Q: What does r2SCAN meta-GGA give for CoPt₂Pd (11-20) in R-3m (4.1 Å thick film)?
A: The total magnetic moment per atom is 0.97 Bohr magnetons per atom.

Task: estimate the GGA-PBEsol result for V₅MoFe₄ (110) in P4/mmm (4.1 Å thick film).
Answer: total magnetic moment per atom 0.08 Bohr magnetons per atom

Q: What does r2SCAN meta-GGA give for MoCo₃ (100) in Pmmn (8.0 Å thick film) (remark: doubtful)?
A: The total magnetic moment per atom is 0.69 Bohr magnetons per atom.

Task: estimate the HSE06 hybrid DFT result for the (110) surface of FeF2 in C2/m (3.7 Å film) (remark: not the ground state).
Answer: total magnetic moment per atom 1.33 Bohr magnetons per atom

Q: What does GGA-PBEsol give for Ni₅Ge (110) in Cmme (6.0 Å thick film)?
A: The total magnetic moment per atom is 0.24 Bohr magnetons per atom.

Task: estimate the rMS-RPBEl result for a film with its surfaces parallel to the (010) planes of Ru₂CuAl₃ (≈12-Å-thick layer, film plane {110} in the underlying cubic frame, outermost Ru exchanged for Co).
Answer: total magnetic moment per atom 0.19 Bohr magnetons per atom

Task: estimate the GGA-PBEsol result for Mo₂CoNi in I4/mmm.
Answer: total magnetic moment per atom 0.14 Bohr magnetons per atom

Q: What does GGA-PBEsol give for Sr₂CuP₂O₈ in C2/m (remark: not the ground state)?
A: The total magnetic moment per atom is 0.08 Bohr magnetons per atom.

Task: estimate the GGA-PBEsol result for the (100) surface of MnAu2Ag in I-4m2 (8.0 Å film).
Answer: total magnetic moment per atom 1.08 Bohr magnetons per atom

Q: What does r2SCAN+rVV10 give for TlNiGaF₆ (11-20) in P312 (10.4 Å thick film)?
A: The total magnetic moment per atom is 0.22 Bohr magnetons per atom.

Q: What does GGA-PBEsol give for MnFe₅GeGa in Amm2?
A: The total magnetic moment per atom is 1.42 Bohr magnetons per atom.

Q: What does TPSS give for Ti₂CrGa₂ in P4/mbm?
A: The total magnetic moment per atom is 0.31 Bohr magnetons per atom.